Al2MnS2Se2 (P1); PBEsol; energy of formation -0.80 eV/atom
AgNiPdSn (I-4m2), using the PdNiCuSn cell parameters; revTPSS; net moment 0.00 μB/atom